{"compound": "amorphous In-Ga-Zn oxide (In:Ga:Zn = 2:2:1)", "system": "O atom (bonded to 2 In, 1 Ga and 1 Zn at 1.84 to 2.35 Å), defect-free, quenched sample 4", "method": "r2SCAN with semicore states", "remark": "such values missed their lab check; a learned potential made the glass", "¹⁷O quadrupolar coupling constant C_Q [MHz]": -1.46}
{"compound": "low-density a-InGaZnO4 model with ρ = 5.53 g·cm⁻³", "system": "O atom (bonded to 5 Zn at 2.00 to 2.31 Å), defect-free, quenched sample 4", "method": "r²SCAN", "remark": "such values missed their lab check; a learned potential made the glass", "¹⁷O quadrupolar coupling constant C_Q [MHz]": 2.78, "EFG asymmetry parameter η": 0.50}
{"compound": "amorphous In-Ga oxide (In:Ga = 1:1)", "system": "O atom (bonded to 3 In and 1 Ga; 3.35 Å from the defect) at interstitial H (charge +1; as a hydroxyl; nearest metals Ga at 2.4 Å, In at 2.7 Å, Ga at 3.0 Å, Ga at 3.0 Å and In at 3.1 Å)", "method": "HSE06 on r2SCAN geometries", "remark": "such values missed their lab check; a learned potential made the glass", "¹⁷O quadrupolar coupling constant C_Q [MHz]": -2.79}
{"compound": "amorphous In-Zn oxide (In:Zn = 2:1)", "system": "O atom (bonded to 3 In and 1 Zn at 1.94 to 2.26 Å), defect-free, quenched sample 1", "method": "r²SCAN", "remark": "such values missed their lab check; a learned potential made the glass", "¹⁷O quadrupolar coupling constant C_Q [MHz]": 2.72, "EFG asymmetry parameter η": 0.13}
{"compound": "amorphous phase of In-Ga-Zn-O with 2:3:1 cation stoichiometry", "system": "O atom (bonded to 2 Ga and 1 Zn; 3.07 Å from the defect) (the higher in coupling of 2 such) at an O vacancy holding one H (charge +1; as H on metal; the missing O was bonded to 1 In and 2 Ga; nearest metals Ga at 1.8 Å, In at 2.2 Å, Ga at 2.9 Å, Ga at 3.4 Å and Ga at 3.6 Å)", "method": "HSE06 on r2SCAN geometries", "remark": "such values missed their lab check; a learned potential made the glass; includes a lasting rearrangement of the glass", "¹⁷O quadrupolar coupling constant C_Q [MHz]": 5.95}
{"compound": "amorphous phase of In-Ga-Zn-O with 1:2:1 cation stoichiometry", "system": "O atom (bonded to 1 In and 2 Ga; 3.59 Å from the defect) at interstitial H (charge +1; as a hydroxyl; nearest metals Zn at 2.4 Å, Ga at 2.4 Å, In at 2.4 Å, Ga at 2.8 Å and In at 2.8 Å)", "method": "r²SCAN", "remark": "such values missed their lab check; a learned potential made the glass", "¹⁷O quadrupolar coupling constant C_Q [MHz]": 6.38, "EFG asymmetry parameter η": 0.30}
{"compound": "amorphous In-Ga-Zn oxide (In:Ga:Zn = 3:1:1)", "system": "O atom (bonded to 1 In and 2 Ga; 2.60 Å from the defect) at an O vacancy holding one H (charge -1; as H on metal; the missing O was bonded to 3 In and 1 Ga; nearest metals Ga at 1.4 Å, In at 2.0 Å, In at 2.5 Å, In at 3.6 Å and Ga at 3.9 Å)", "method": "r²SCAN", "remark": "such values missed their lab check; a learned potential made the glass; metals trap two of the electrons, and in HSE06 such forms are almost never as stable as charge +1", "¹⁷O quadrupolar coupling constant C_Q [MHz]": 6.19, "EFG asymmetry parameter η": 0.41}
{"compound": "amorphous phase of In-Ga-Zn-O with 2:1:1 cation stoichiometry", "system": "O atom (bonded to 3 In and 1 Ga; 2.43 Å from the defect) at an O vacancy (charge +2; the missing O was bonded to 2 In and 1 Ga; nearest metals In at 2.3 Å, Ga at 2.4 Å, In at 2.4 Å, In at 2.7 Å and Ga at 3.5 Å)", "method": "HSE06 on r2SCAN geometries", "remark": "such values missed their lab check; a learned potential made the glass; includes a lasting rearrangement of the glass", "¹⁷O quadrupolar coupling constant C_Q [MHz]": 3.89}
{"compound": "amorphous phase of In-Ga-Zn-O with 1:1:4 cation stoichiometry", "system": "O atom (bonded to 1 In, 1 Ga and 1 Zn at 1.79 to 2.09 Å), defect-free, quenched sample 4", "method": "r2SCAN with semicore states", "remark": "such values missed their lab check; a learned potential made the glass", "¹⁷O quadrupolar coupling constant C_Q [MHz]": 4.28}
{"compound": "amorphous phase of In-Ga-Zn-O with 4:1:1 cation stoichiometry", "system": "O atom (bonded to 3 In at 2.05 to 2.14 Å), defect-free, quenched sample 4", "method": "HSE06 on r2SCAN geometries", "remark": "such values missed their lab check; a learned potential made the glass", "¹⁷O quadrupolar coupling constant C_Q [MHz]": 2.34}
{"compound": "amorphous indium zinc oxide with an atomic In:Zn ratio of 1:3", "system": "O atom (bonded to 2 In and 2 Zn; to 3 In and 2 Zn without the defect; 2.83 Å from the defect) at an O vacancy holding one H (charge +1; as H on metal; the missing O was bonded to 1 In and 3 Zn; nearest metals Zn at 2.0 Å, Zn at 2.0 Å, In at 2.4 Å, Zn at 2.4 Å and Zn at 3.2 Å)", "method": "LAK on r2SCAN geometries", "remark": "such values missed their lab check; a learned potential made the glass", "¹⁷O quadrupolar coupling constant C_Q [MHz]": 1.47}
{"compound": "amorphous phase of In-Ga-Zn-O with 3:1:2 cation stoichiometry", "system": "O atom (bonded to 3 In and 1 Ga at 1.98 to 2.17 Å), defect-free, quenched sample 4", "method": "r²SCAN", "remark": "such values missed their lab check; a learned potential made the glass", "¹⁷O quadrupolar coupling constant C_Q [MHz]": 1.90, "EFG asymmetry parameter η": 0.61}
{"compound": "amorphous indium gallium oxide with an atomic In:Ga ratio of 1:5", "system": "O atom (bonded to 3 Ga; 3.86 Å from the defect) at an O vacancy holding one H (charge +1; as H on metal; the missing O was bonded to 3 Ga; nearest metals Ga at 1.8 Å, Ga at 2.2 Å, Ga at 2.3 Å, Ga at 2.8 Å and Ga at 3.4 Å)", "method": "r²SCAN", "remark": "such values missed their lab check; a learned potential made the glass", "¹⁷O quadrupolar coupling constant C_Q [MHz]": 3.58, "EFG asymmetry parameter η": 0.54}
{"compound": "amorphous phase of In-Ga-Zn-O with 1:3:6 cation stoichiometry", "system": "O atom (bonded to 1 Ga and 3 Zn; 3.42 Å from the defect) at an O vacancy holding two H (charge 0; as two H on metals; the missing O was bonded to 1 Ga and 3 Zn; nearest metals Ga at 1.9 Å, Zn at 2.0 Å, Zn at 2.0 Å, Zn at 2.3 Å and Ga at 3.4 Å)", "method": "LAK on r2SCAN geometries", "remark": "such values missed their lab check; a learned potential made the glass", "¹⁷O quadrupolar coupling constant C_Q [MHz]": 2.24}
{"compound": "amorphous indium zinc oxide with an atomic In:Zn ratio of 1:1", "system": "O atom (bonded to 4 In; 3.55 Å from the defect) at interstitial H (charge -1; as a hydroxyl; nearest metals Zn at 2.3 Å, In at 2.5 Å, In at 2.6 Å, In at 2.8 Å and In at 2.8 Å)", "method": "LAK on r2SCAN geometries", "remark": "such values missed their lab check; a learned potential made the glass; metals trap two of the electrons, and in HSE06 such forms are almost never as stable as charge +1; includes a lasting rearrangement of the glass", "¹⁷O quadrupolar coupling constant C_Q [MHz]": -3.62}
{"compound": "amorphous phase of In-Ga-Zn-O with 2:1:2 cation stoichiometry", "system": "O atom (neighbours In at 2.03 Å (which has 4 O), In at 2.12 Å (5 O), In at 2.25 Å (5 O), In at 2.30 Å (6 O); 1.85 Å from the defect) at an O vacancy (charge +2; the missing O was bonded to 2 In and 1 Zn; nearest metals In at 2.3 Å, In at 2.4 Å, Zn at 2.8 Å, In at 2.8 Å and In at 3.1 Å)", "method": "LAK on r2SCAN geometries", "remark": "such values missed their lab check; a learned potential made the glass", "¹⁷O quadrupolar coupling constant C_Q [MHz]": -1.47, "EFG asymmetry parameter η": 0.39}
{"compound": "amorphous indium zinc oxide with an atomic In:Zn ratio of 5:1", "system": "O atom (bonded to 3 In; 3.50 Å from the defect) at an O vacancy holding one H (charge +1; as H on metal; the missing O was bonded to 3 In and 1 Zn; nearest metals In at 2.0 Å, Zn at 2.5 Å, In at 2.6 Å, In at 2.8 Å and In at 3.0 Å)", "method": "LAK on r2SCAN geometries", "remark": "such values missed their lab check; a learned potential made the glass", "¹⁷O quadrupolar coupling constant C_Q [MHz]": 3.83}
{"compound": "amorphous phase of In-Ga-Zn-O with 5:1:6 cation stoichiometry", "system": "O atom (bonded to 2 In and 2 Zn; 2.75 Å from the defect) at interstitial H (charge -1; as H on metal; nearest metals In at 1.9 Å, In at 1.9 Å, In at 2.8 Å, Zn at 3.0 Å and Zn at 3.2 Å)", "method": "r²SCAN", "remark": "such values missed their lab check; a learned potential made the glass; usually not the lowest form at this charge; the sign means little, as η is near 1", "¹⁷O quadrupolar coupling constant C_Q [MHz]": 0.84, "EFG asymmetry parameter η": 0.96}
{"compound": "amorphous indium gallium oxide with an atomic In:Ga ratio of 3:1", "system": "O atom (bonded to 3 In at 2.11 to 2.19 Å), defect-free, quenched sample 3", "method": "LAK on r2SCAN geometries", "remark": "such values missed their lab check; a learned potential made the glass", "¹⁷O quadrupolar coupling constant C_Q [MHz]": 4.23}
{"compound": "amorphous phase of In-Ga-Zn-O with 10:1:1 cation stoichiometry", "system": "O atom (bonded to 4 In; 1.83 Å from the defect) at interstitial H (charge +1; as a hydroxyl; nearest metals In at 2.6 Å, In at 2.6 Å, In at 3.0 Å, In at 3.1 Å and In at 3.2 Å)", "method": "LAK on r2SCAN geometries", "remark": "such values missed their lab check; a learned potential made the glass; includes a lasting rearrangement of the glass", "¹⁷O quadrupolar coupling constant C_Q [MHz]": 1.84}
{"compound": "amorphous phase of In-Ga-Zn-O with 3:2:1 cation stoichiometry", "system": "O atom (bonded to 2 In, 1 Ga and 1 Zn at 1.82 to 2.34 Å), defect-free, quenched sample 1", "method": "HSE06 on r2SCAN geometries", "remark": "such values missed their lab check; a learned potential made the glass", "¹⁷O quadrupolar coupling constant C_Q [MHz]": -3.22}
{"compound": "amorphous phase of In-Ga-Zn-O with 1:3:2 cation stoichiometry", "system": "O atom (bonded to 2 Ga and 2 Zn; to 2 Ga and 1 Zn without the defect; 3.46 Å from the defect) at interstitial H (charge -1; as H on metal; nearest metals Ga at 1.6 Å, Ga at 2.4 Å, Zn at 2.4 Å, Ga at 2.8 Å and Zn at 2.9 Å)", "method": "HSE06 on r2SCAN geometries", "remark": "such values missed their lab check; a learned potential made the glass; usually not the lowest form at this charge; includes a lasting rearrangement of the glass", "¹⁷O quadrupolar coupling constant C_Q [MHz]": -3.59}
{"compound": "amorphous gallium zinc oxide with an atomic Ga:Zn ratio of 5:1", "system": "O atom (bonded to 3 Ga; 3.77 Å from the defect) at interstitial H (charge -1; as H on metal; nearest metals Ga at 1.7 Å, Ga at 2.0 Å, Ga at 2.2 Å, Ga at 2.7 Å and Ga at 2.9 Å)", "method": "LAK on r2SCAN geometries", "remark": "such values missed their lab check; a learned potential made the glass; usually not the lowest form at this charge", "¹⁷O quadrupolar coupling constant C_Q [MHz]": 4.95}
{"compound": "amorphous gallium zinc oxide with an atomic Ga:Zn ratio of 1:1", "system": "O atom (bonded to 2 Ga and 1 Zn; 3.25 Å from the defect) at an O vacancy (charge 0; the missing O was bonded to 1 Ga and 3 Zn; nearest metals Ga at 1.6 Å, Zn at 1.8 Å, Zn at 2.5 Å, Zn at 2.7 Å and Ga at 3.6 Å)", "method": "HSE06 on r2SCAN geometries", "remark": "such values missed their lab check; a learned potential made the glass; the sign means little, as η is near 1", "¹⁷O quadrupolar coupling constant C_Q [MHz]": -4.73}